DFT results

formula; space group; functional; result
wurtzite-derived MoZn3N4; -; Boltzmann equation in r2SCAN; "share of the lattice thermal conductivity that is tunnelling between modes at 300 K by the Boltzmann equation in r2SCAN 1.00 %; ratio of the best direction's lattice thermal conductivity to the worst's at 300 K by the Boltzmann equation in r2SCAN 1.22; lattice thermal conductivity in its worst direction at 300 K by the Boltzmann equation in r2SCAN 28.82 W/(m K); mean width of the phonons, as a share of their frequency, at 300 K by the Boltzmann equation in r2SCAN 1.10 %; mean lattice thermal conductivity at 300 K by the Boltzmann equation in r2SCAN 31.43 W/(m K); mean lattice thermal conductivity in r2SCAN at 300 K in grains of 20 nm 5.5 W/(m K)"
defect chalcopyrite Al2ZnTe4; -; Boltzmann equation in r2SCAN; "share of the lattice thermal conductivity that is tunnelling between modes at 300 K by the Boltzmann equation in r2SCAN 0.59 %; ratio of the best direction's lattice thermal conductivity to the worst's at 300 K by the Boltzmann equation in r2SCAN 1.10; lattice thermal conductivity in r2SCAN at 300 K in the worst direction 6.01 W/(m K); mean width of the phonons, as a share of their frequency, at 300 K by the Boltzmann equation in r2SCAN 0.73 %; mean lattice thermal conductivity at 300 K by the Boltzmann equation in r2SCAN 6.21 W/(m K)"
Zn3CdS4; P-43m; Boltzmann equation in r2SCAN; "share of the lattice thermal conductivity that is tunnelling between modes at 300 K by the Boltzmann equation in r2SCAN 1.22 %; ratio of the best direction's lattice thermal conductivity to the worst's at 300 K by the Boltzmann equation in r2SCAN 1.00; lattice thermal conductivity in its worst direction at 300 K by the Boltzmann equation in r2SCAN 14.97 W/(m K); mean width of the phonons, as a share of their frequency, at 300 K by the Boltzmann equation in r2SCAN 1.48 %; mean lattice thermal conductivity in r2SCAN at 300 K 15.0 W/(m K)"
BaZn2O3; Immm; Boltzmann equation in r2SCAN; "share of the lattice thermal conductivity that is tunnelling between modes at 300 K by the Boltzmann equation in r2SCAN 9.90 %; ratio of the best direction's lattice thermal conductivity to the worst's at 300 K by the Boltzmann equation in r2SCAN 1.10; lattice thermal conductivity in its worst direction at 300 K by the Boltzmann equation in r2SCAN 3.90 W/(m K); mean width of the phonons, as a share of their frequency, in r2SCAN at 300 K 4.8 %; mean lattice thermal conductivity in r2SCAN at 300 K 4.07 W/(m K)"
UMgSr2O6; P21/c; Boltzmann equation in r2SCAN; "share of the lattice thermal conductivity that is tunnelling between modes at 300 K by the Boltzmann equation in r2SCAN 12.71 %; ratio of the best direction's lattice thermal conductivity to the worst's at 300 K by the Boltzmann equation in r2SCAN 1.14; lattice thermal conductivity in its worst direction at 300 K by the Boltzmann equation in r2SCAN 3.20 W/(m K); mean width of the phonons, as a share of their frequency, at 300 K by the Boltzmann equation in r2SCAN 3.06 %; mean lattice thermal conductivity in r2SCAN at 300 K 3.4 W/(m K)"
pseudobrookite Ti2MgO5; -; Boltzmann equation in r2SCAN; "share of the lattice thermal conductivity that is tunnelling between modes at 300 K by the Boltzmann equation in r2SCAN 7.20 %; ratio of the best direction's lattice thermal conductivity to the worst's at 300 K by the Boltzmann equation in r2SCAN 1.18; lattice thermal conductivity in its worst direction at 300 K by the Boltzmann equation in r2SCAN 9.21 W/(m K); mean width of the phonons, as a share of their frequency, at 300 K by the Boltzmann equation in r2SCAN 2.88 %; mean lattice thermal conductivity at 300 K by the Boltzmann equation in r2SCAN 9.89 W/(m K); mean lattice thermal conductivity in r2SCAN at 300 K in grains of 20 nm 3.81 W/(m K)"
AlCd2AgTe4; I-42m; Boltzmann equation in r2SCAN; "share of the lattice thermal conductivity that is tunnelling between modes at 300 K by the Boltzmann equation in r2SCAN 3.54 %; ratio of the best direction's lattice thermal conductivity to the worst's at 300 K by the Boltzmann equation in r2SCAN 1.02; lattice thermal conductivity in r2SCAN at 300 K in the worst direction 2.30 W/(m K); mean width of the phonons, as a share of their frequency, at 300 K by the Boltzmann equation in r2SCAN 2.52 %; mean lattice thermal conductivity at 300 K by the Boltzmann equation in r2SCAN 2.32 W/(m K)"
RbNa2AsO4; I-42m; Boltzmann equation in r2SCAN; "share of the lattice thermal conductivity that is tunnelling between modes at 300 K by the Boltzmann equation in r2SCAN 11.75 %; ratio of the lattice thermal conductivity in r2SCAN at 300 K in the best direction to that in the worst 1.4; lattice thermal conductivity in r2SCAN at 300 K in the worst direction 1.80 W/(m K); mean width of the phonons, as a share of their frequency, in r2SCAN at 300 K 3.9 %; mean lattice thermal conductivity at 300 K by the Boltzmann equation in r2SCAN 2.28 W/(m K)"
Y2BaTe4; Pnma; Boltzmann equation in r2SCAN; "share of the lattice thermal conductivity that is tunnelling between modes at 300 K by the Boltzmann equation in r2SCAN 10.95 %; ratio of the best direction's lattice thermal conductivity to the worst's at 300 K by the Boltzmann equation in r2SCAN 2.39; lattice thermal conductivity in r2SCAN at 300 K in the worst direction 1.06 W/(m K); mean width of the phonons, as a share of their frequency, at 300 K by the Boltzmann equation in r2SCAN 1.40 %; mean lattice thermal conductivity at 300 K by the Boltzmann equation in r2SCAN 1.62 W/(m K)"
chalcopyrite SnBeP2; -; Boltzmann equation in r2SCAN; "share of the lattice thermal conductivity that is tunnelling between modes at 300 K by the Boltzmann equation in r2SCAN 0.00 %; ratio of the best direction's lattice thermal conductivity to the worst's at 300 K by the Boltzmann equation in r2SCAN 1.12; lattice thermal conductivity in its worst direction at 300 K by the Boltzmann equation in r2SCAN 33.02 W/(m K); mean width of the phonons, as a share of their frequency, at 300 K by the Boltzmann equation in r2SCAN 0.30 %; mean lattice thermal conductivity at 300 K by the Boltzmann equation in r2SCAN 35.62 W/(m K); mean lattice thermal conductivity in r2SCAN at 300 K in grains of 20 nm 3.99 W/(m K)"
Cd2MgS3; Cmc21; Boltzmann equation in r2SCAN+rVV10; "share of the lattice thermal conductivity that is tunnelling between modes at 300 K by the Boltzmann equation in r2SCAN 1.32 %; ratio of the best direction's lattice thermal conductivity to the worst's at 300 K by the Boltzmann equation in r2SCAN 1.23; lattice thermal conductivity in its worst direction at 300 K by the Boltzmann equation in r2SCAN 5.64 W/(m K); mean width of the phonons, as a share of their frequency, at 300 K by the Boltzmann equation in r2SCAN 1.31 %; mean lattice thermal conductivity at 300 K by the Boltzmann equation in r2SCAN 6.24 W/(m K)"
n = 3 Ruddlesden–Popper Ti3Sr4O10; -; Boltzmann equation in r2SCAN; "share of the lattice thermal conductivity that is tunnelling between modes at 300 K by the Boltzmann equation in r2SCAN 27.90 %; ratio of the lattice thermal conductivity in r2SCAN at 300 K in the best direction to that in the worst 2.22; lattice thermal conductivity in r2SCAN at 300 K in the worst direction 2.21 W/(m K); mean width of the phonons, as a share of their frequency, in r2SCAN at 300 K 5.3 %; mean lattice thermal conductivity at 300 K by the Boltzmann equation in r2SCAN 4.00 W/(m K)"